gas-phase reaction HfF2Cl2 → HfFCl2 + F by a collision-limit estimate on r2SCAN-D4//PBE0-D3(BJ) (remark: not checked against measurements) -> log₁₀ of the upper-bound high-pressure-limit rate coefficient in s⁻¹ at 200 °C -55.6, log₁₀ of the upper-bound high-pressure-limit rate coefficient in s⁻¹ at 300 °C -42.9, log₁₀ of the upper-bound high-pressure-limit rate coefficient in s⁻¹ at 400 °C -34.0
Ge(OH)3-NH2 + H2O reaction (aq, Ge–N cleavage, cluster model of oxidized Ge nitride surface), model with 3 extra explicit waters, reacting associatively in pure water by LC-ωPBE-D3(BJ)/SMD//B3LYP-D4 (remark: this method missed its lab check; the change with temperature is unreliable) -> log10 of the Eyring rate constant per bond (s⁻¹) in pure water at 80 °C 4.7, log10 of the Eyring rate constant per bond (s⁻¹) in pure water at 160 °C 4.5